DFT results

According to r2SCAN+rVV10, bis(1-dimethylamino-2-propoxo)nickel adsorbed on a full inhibitor layer of (dimethylamino)trimethylsilane (bound by SiMe3(NMe2) + H* → SiC3H9* + C2H7N; 2.8 per nm²) on a-SiO2 with an OH site density of 4.1 sites/nm² (1.45 nm² cell) (remark: not checked against measurements; crowded by its periodic images; one patch of a glass that a learned potential made; the slab has a lower form) has a molecular adsorption energy (negative if bound) of -0.60 eV.

At the transition-state theory on optB88-vdW//r2SCAN+rVV10 level, the reaction Si-H* + Ru(tmm)(CO)3 → Si-Ru(CO)3(tmm·H)* (Ru(tmm)(CO)3 = tricarbonyl(trimethylenemethane)ruthenium) on (0001) face of 4H-SiC with a single hydrogen atom on every outermost silicon (0.98 nm² cell, gas at 10 Pa) (remark: r2SCAN+rVV10 missed its lab check on sticking probabilities; on the hexagonally stacked one of this polytype's two terraces; with estimated vibrations) shows a log10 of the rate constant of the reaction from the adsorbed state in s⁻¹ (250 °C) of -7.2.

According to r2SCAN+rVV10, the reaction Hf(MeCp)2Me2 → C14H19Hf* + H* (by C-H scission; Hf(MeCp)2Me2 = dimethylbis(methylcyclopentadienyl)hafnium) at a full inhibitor layer of bis(dimethylamino)dimethylsilane (bound by SiMe2(NMe2)2 → SiC4H12N* + C2H6N*; 1.3 per nm²) on bare tungsten(110) (1.48 nm² cell) (remark: not checked against measurements; the inhibitors move aside, over an unknown barrier) has a transition-state energy (relative to the separated reactants) of 0.90 eV, an activation barrier (from the adsorbed state) of 1.59 eV, a shift of the transition-state energy by the inhibitor (inhibited less uninhibited surface, each at its best site) of 3.49 eV and a reaction energy (from the separated reactants to the adsorbed products) of -0.03 eV.

At the r2SCAN+rVV10 level, the reaction RuEt(CO)2* + H2 → RuH(CO)2* + C2H6 on wurtzite CoO(0001) with 5.7 bridging OH per nm² (a model of cobalt's native oxide), carrying the product of O-H* + RuCpEt(CO)2 → O-RuEt(CO)2* + CpH (1.40 nm² cell) (remark: not checked against measurements) shows a reaction energy (from the separated reactants to the adsorbed products) of -0.92 eV, a reaction energy (from the separated reactants to the separated products) of -0.58 eV and a desorption energy of the gaseous product of 0.33 eV.

At the rev-vdW-DF2//r2SCAN+rVV10 level, the reaction [C4H9S]* + HfCl4 → Cl* + [C4H9S]HfCl3 at a full inhibitor layer of butanethiol (bound by BuSH → C4H9S* + ½ H2; 5.7 per nm²) on Ru(0001), with a quarter layer of O in hcp hollows (2×2) (1.76 nm² cell) (remark: not checked against measurements) shows a reaction energy (from the separated reactants to the separated products) of 1.66 eV.

According to transition-state theory on rev-vdW-DF2//r2SCAN+rVV10, H2O adsorbed on a full inhibitor layer of ethanol (bound by EtOH + OH* → C2H5O* + H2O; 3.4 per nm²) on native oxide of tungsten, modeled as amorphous WO3 with 4.1 OH per nm² (1.46 nm² cell) (remark: r2SCAN+rVV10 missed its lab check on layers' densities and losses; one patch of a glass that a learned potential made) has a Arrhenius activation energy of molecular desorption (250 °C) of 0.39 eV, a log10 of the rate constant of molecular desorption in s⁻¹ (150 °C) of 11.8 and a log10 of the rate constant of molecular desorption in s⁻¹ (250 °C) of 12.7.

According to transition-state theory on optB88-vdW//r2SCAN+rVV10, the reaction Co(CO)3(NO) → O* + C3CoNO3* at a full inhibitor layer of butanethiol (bound by BuSH → C4H9S* + ½ H2; 5.6 per nm²) on clean TiN(100) (1.78 nm² cell, gas at 10 Pa) (remark: not checked against measurements; a higher saddle may lie on the way; an unconfirmed saddle; its electronic state is in doubt; the inhibitors move aside, over an unknown barrier; the reference layer relaxed to a lower form; with estimated vibrations) has a log10 of the net rate per site in s⁻¹, ignoring competing reactions (150 °C) of -29.2, a log10 of the net rate per site in s⁻¹, ignoring competing reactions (250 °C) of -24.0 and a log10 of the net rate per site in s⁻¹, ignoring competing reactions (350 °C) of -21.5.

According to transition-state theory on r2SCAN+rVV10, the reaction [C6H4N3]* + HfCp(NMe2)3 → NMe2* + [C6H4N3]Hf(C5H5)(NMe2)2* (HfCp(NMe2)3 = (cyclopentadienyl)tris(dimethylamido)hafnium) at a full inhibitor layer of benzotriazole (bound by benzotriazole + OH* → C6H4N3* + H2O; 4.2 per nm²) on amorphous HfO2 with 6.7 OH per nm² (1.19 nm² cell, gas at 10 Pa) (remark: not checked against measurements; a higher saddle may lie on the way; from a constrained structure, not a true saddle; one patch of a glass that a learned potential made; with estimated vibrations) has a Arrhenius activation energy of the reaction from the adsorbed state (250 °C) of 2.83 eV, a log10 of the rate constant of the reaction from the adsorbed state in s⁻¹ (250 °C) of -19.1 and a log10 of the reaction probability per collision (250 °C) of -30.2.

According to transition-state theory on ωB97M-V//r2SCAN+rVV10, the reaction Ru(tmm)(CO)3 → RuC7H6O3* (in which the surface's O-H bond parts; Ru(tmm)(CO)3 = tricarbonyl(trimethylenemethane)ruthenium) at a full inhibitor layer of (dimethylamino)trimethylsilane (bound by SiMe3(NMe2) + H* → SiC3H9* + C2H7N; 2.8 per nm²), less one molecule per cell, on hydroxylated wurtzite ZnO(0001) (5.6 bridging OH/nm²) (1.44 nm² cell, gas at 10 Pa) (remark: not checked against measurements; other bonds change too; the polar slab has an unscreened field; with estimated vibrations) has a log10 of the reverse rate constant in s⁻¹ (250 °C) of 3.9.

At the r2SCAN+rVV10 level, HfCl4 adsorbed on Si(110) surface with each topmost Si atom capped by one hydrogen atom (1.25 nm² cell) shows a change in the cell's dipole moment on adsorption (positive if its positive end points outward) of -0.06 e Å, a zero-point correction to the adsorption energy of 0.01 eV and a harmonic entropy of adsorption (250 °C, 1 bar) of -157 J/(mol K).

According to transition-state theory on rev-vdW-DF2//r2SCAN+rVV10 (no better than guessing on published processes), the initial uptake of bis(ethylcyclopentadienyl)ruthenium with no inhibitor on W(110), with half a layer of O in threefold hollows (2×1) versus methylated amorphous SiO2 (a model of SiOCH), with 2.8 Si-CH3 and 1.4 OH per nm² (precursor at 10 Pa) (remark: this method missed its lab check on sticking probabilities; first steps on ideal surfaces, not a film's selectivity; one patch of a glass that a learned potential made; the limits are for a further step that takes 1 s or no time; the slab may have a lower form; this approach missed its lab check on selectivity; uptake on O-covered W may be too high; uptake on SiOCH may be too high) has a lower limit of log10 of the uptake rate on O-covered W over that on SiOCH (150 °C) of 17.7, a lower limit of log10 of the uptake rate on O-covered W over that on SiOCH (250 °C) of 15.7, a lower limit of log10 of the uptake rate on O-covered W over that on SiOCH (350 °C) of 12.6, a upper limit of log10 of the uptake rate on O-covered W over that on SiOCH (150 °C) of 21.9, a upper limit of log10 of the uptake rate on O-covered W over that on SiOCH (250 °C) of 17.1 and a upper limit of log10 of the uptake rate on O-covered W over that on SiOCH (350 °C) of 13.8.

At the r2SCAN+rVV10 level, triethylaluminium adsorbed on a full inhibitor layer of aniline (bound by aniline → C6H6N* + ½ H2; 5.4 per nm²) on bare copper(111) (1.48 nm² cell) (remark: not checked against measurements) shows a molecular adsorption energy (negative if bound) of -0.54 eV.

According to rev-vdW-DF2//r2SCAN+rVV10, the reaction RuCpEt(CO)2 → Ru(C5H5)(CO)2* + Et* (RuCpEt(CO)2 = dicarbonyl(cyclopentadienyl)(ethyl)ruthenium) on bare c-TaN(100) (distorted) (1.54 nm² cell) (remark: r2SCAN+rVV10 missed its lab check on barriers; a structure isn't fully relaxed; its electronic state is in doubt; the ideal slab's distortion is peculiar to this cell) has an activation barrier (from the adsorbed state) of 0.58 eV and a transition-state energy (relative to the separated reactants) of -1.95 eV.

At the optB88-vdW//r2SCAN+rVV10 level, the reaction Ru(tmm)(CO)3 → Ru(tmm)(CO)2* + CO (Ru(tmm)(CO)3 = tricarbonyl(trimethylenemethane)ruthenium) on Al2O3 (amorphous, bare surface) (1.11 nm² cell) (remark: not checked against measurements; one patch of a glass that a learned potential made) shows a reaction energy (from the separated reactants to the adsorbed products) of -0.17 eV, a reaction energy (from the separated reactants to the separated products) of 0.07 eV and a desorption energy of the gaseous product of 0.24 eV.

At the HSE06-D3(BJ)//r2SCAN+rVV10 level, the reaction O-H* + Ru(EtCp)2 → O-Ru(EtCp)* + EtCpH (Ru(EtCp)2 = bis(ethylcyclopentadienyl)ruthenium) at a full inhibitor layer of 3-hexyne (bound by hexyne + H* → C6H11*; 2.7 per nm²), less one molecule per cell, on amorphous MoO3 with 4.1 OH/nm² (model of the native oxide on Mo) (1.46 nm² cell) (remark: not checked against measurements; an unconfirmed saddle; one patch of a glass that a learned potential made) shows a transition-state energy (relative to the separated reactants) of 1.86 eV, an activation barrier (from the adsorbed state) of 2.70 eV and a shift of the transition-state energy by the inhibitor (inhibited less uninhibited surface, each at its best site) of 2.00 eV.

At the transition-state theory on optB88-vdW//r2SCAN+rVV10 level, MoO2Cl2 adsorbed on a full inhibitor layer of benzenethiol (bound by PhSH → C6H5S* + ½ H2; 2.0 per nm²), less one molecule per cell, on bare molybdenum(110) (1.54 nm² cell, gas at 10 Pa) (remark: not checked against measurements; with estimated vibrations) shows a log10 of the equilibrium fractional coverage by the intact molecule, ignoring reactions (400 °C) of 0.0.

At the transition-state theory on optB88-vdW//r2SCAN+rVV10 level, the reaction CoCp(CO)2 → Co(C5H5)(CO)* + CO* (CoCp(CO)2 = dicarbonyl(cyclopentadienyl)cobalt) on bare cobalt(0001) (0.84 nm² cell, gas at 10 Pa) (remark: r2SCAN+rVV10 missed its lab check on sticking probabilities; with estimated vibrations) shows a Arrhenius activation energy of the reaction from the adsorbed state (250 °C) of 0.10 eV, a log10 of the rate constant of the reaction from the adsorbed state in s⁻¹ (250 °C) of 12.3, a log10 of the reverse rate constant in s⁻¹ (250 °C) of 8.0 and a log10 of the reaction probability per collision (250 °C) of 0.0.

At the transition-state theory on rev-vdW-DF2//r2SCAN+rVV10 level, the reaction Ru(EtCp)2 → Ru(EtCp)* + EtCp* (Ru(EtCp)2 = bis(ethylcyclopentadienyl)ruthenium) at a full inhibitor layer of aniline (bound by aniline → C6H6N* + ½ H2; 3.0 per nm²) on bare Rh(111) (0.99 nm² cell, gas at 10 Pa) (remark: not checked against measurements; an unconfirmed saddle; crowded by its periodic images; its electronic state is in doubt; r2SCAN+rVV10's magnetism here may be an artefact; the inhibitors move aside, over an unknown barrier; with estimated vibrations) shows a log10 of the rate constant of the reaction from the adsorbed state in s⁻¹ (250 °C) of -25.2.

At the optB88-vdW//r2SCAN+rVV10 level, the reaction Ru(C5H5)* + H2 → RuH(C5H5)* + H* (with that H on an atom that held the fragment) on β-Si3N4(0001) with 6.0 OH and 6.0 NH per nm², carrying the product of O-H* + RuCp2 → O-Ru(C5H5)* + CpH (1.50 nm² cell) (remark: not checked against measurements; a higher saddle may lie on the way; an unconfirmed saddle; the slab has a lower form) shows an activation barrier (from the adsorbed state) of 1.06 eV and a transition-state energy (relative to the separated reactants) of 0.61 eV.

At the optB88-vdW//r2SCAN+rVV10 level, the reaction [C6H6N]* + Ru(EtCp)2 → EtCp* + [C6H6N]Ru(EtCp) (Ru(EtCp)2 = bis(ethylcyclopentadienyl)ruthenium) at a full inhibitor layer of aniline (bound by aniline + OH* → C6H6N* + H2O; 3.3 per nm²), less one molecule per cell, on hydroxylated h-La2O3(0001) with 10.0 OH nm⁻² (1.20 nm² cell) (remark: not checked against measurements; from a constrained structure, not a true saddle; the constraint may raise the top; the slab has a lower form; the surface has many forms, and lower ones may exist; the true top may be higher) shows a transition-state energy (relative to the separated reactants) of 3.03 eV and an activation barrier (from the adsorbed state) of 4.18 eV.